| formula | symmetry | case | method | remark | result | experiment |
|---|---|---|---|---|---|---|
| cubic strontium zirconium selenide (Sr6ZrSe8) | #225 | - | r2SCAN+rVV10 | - | shear modulus μ 27 GPa; elastic modulus (E) 68 GPa | - |
| Ho4AlSe2 | Cmcm | - | r2SCAN+rVV10 | - | mean atomic volume 25.4 Å³ per atom | - |
| cubic Sc-Co-Ni-Sn compound ScCoNiSn | #216 | - | DFT-r2SCAN | - | enthalpy of formation -0.47 eV/atom | - |
| cubic BiCu6O8Br | #225 | - | r2SCAN+U | - | maximum magnetic moment on an individual atom 0.65 μ_B; magnetic polarization J 0.00 T; energy by which FM order is favored over the best competing order -35 meV per magnetic atom | - |
| tetragonal ordered Hg0.4Cd0.6Se0.2S0.8 | #119 | - | DFT-r2SCAN | - | mean atomic volume 26.3 Å³ per atom | - |
| monoclinic CaZnSiO4·H2O | #9 | - | r2SCAN+rVV10 | - | bulk modulus K 100 GPa | - |
| monoclinic C4HN5 | #14 | - | r2SCAN+D4 | - | total magnetic moment per atom 0.00 μB per atom | - |
| MgIn2GeN4 | I-42m | (112) surface | DFT-r2SCAN | may be polar | specific surface energy 2.14 J m-2 | - |
| hexagonal Dy-Os-Ga compound Dy2OsGa3 | #194 | - | DFT-r2SCAN | - | enthalpy of formation -0.68 eV/atom | - |
| M'-ErTaO4 | - | - | DFT-r2SCAN | - | enthalpy of formation -3.60 eV/atom | - |
| trigonal aluminum vanadium oxide (Al4V2O9) | #165 | - | r2SCAN+U | - | total magnetic moment per atom 0.00 μB per atom | - |
| Hg4CdTe5 | P3m1 | - | DFT-HSE06 | without spin-orbit coupling | theoretical energy gap 0.18 eV | Hg0.8Cd0.2Te (alloy, F-43m): band gap 0.16 eV (298 K, optical absorption) |